Li2O3V (010) surface in Cc, 4.2 Å thick layer by PBE+U -> magnetization M 0.2 μB per atom
FePt in R-3m, (11-20) surface, 5.4 Å film by PBE -> magnetization M 1.7 μB per atom
frohbergite (FeTe2), (001) slab, 9.6 Å thick layer by PBEsol -> magnetization M 0.3 μB per atom
corundum O3V2 in R-3c by PBEsol -> magnetization M 0.4 μB per atom
BrCrO, nanosheet by HSE06 -> magnetization M 1.0 μB per atom
GdLi (110) surface in Pm-3m, 5.2 Å thick layer by PBEsol -> magnetization M 3.8 μB per atom
hexagonal close-packed Ni by LDA -> magnetization M 0.7 μB per atom; vs measured: Ni (fcc): saturation moment per atom 0.62 μB (total moment, extrapolated to 0 K, spontaneous magnetisation)
Na2RuO3 in C2/m by MS2 -> magnetization M 0.3 μB per atom
Mn2O7V2 in C2/m by r²SCAN -> magnetization M 0.9 μB per atom
FeAlO2Cl2 in Pmm2, sheet, 1 layer by rev-vdW-DF2 (remark: not the ground state; doubtful) -> magnetization M 0.7 μB per atom
B2CoFe (010) surface in Pmc21, 3.9 Å thick layer by PBEsol -> magnetization M 0.8 μB per atom
CuRu3 (111) surface in Pm-3m, 4.3 Å thick layer by PBEsol -> magnetization M 0.3 μB per atom
GdZn (110) surface in Pm-3m, 5.1 Å thick layer by PBE -> magnetization M 3.9 μB per atom
NiAs-type FeTe (11-20) surface, 8.0 Å thick layer by r²SCAN -> magnetization M 1.2 μB per atom
CoRh, (001)-cut slab, thickness ≈ 8 Å, indexed as {10-11} in the underlying hexagonal cell, Ru substituted for the outermost Co by r²SCAN -> magnetization M 0.8 μB per atom
BrPV in P63mc, nanosheet, 2L by r2SCAN+rVV10 -> magnetization M 0.2 μB per atom
Fe2TiV in P4/mmm by PBE -> magnetization M 0.2 μB per atom
CoFe, (110)-cut slab, thickness ~10 Å, Ru replacing the outermost Co atoms by r²SCAN -> magnetization M 2.2 μB per atom
FeMoSi2, (001) film, about 9 Å thick (on the ordered crystal's own axes), with Ta for the outermost Mo by PBE -> magnetization M 0.2 μB per atom
GaGeMn (100) surface in P4/nmm, 5.9 Å thick layer by r²SCAN -> magnetization M 1.1 μB per atom
CoFe2Mn (110) surface in P4/mmm, 5.9 Å thick layer by r²SCAN -> magnetization M 2.7 μB per atom
D03 CoFe3 (110) surface in Fm-3m, 4.0 Å thick layer by r2SCAN+rVV10 -> magnetization M 2.6 μB per atom
Co, (110)-cut slab, thickness ~8 Å, Ir replacing the outermost Co atoms by PBE+rVV10L -> magnetization M 1.3 μB per atom
CSiSnTi in P3m1 by r²SCAN -> magnetization M 0.4 μB per atom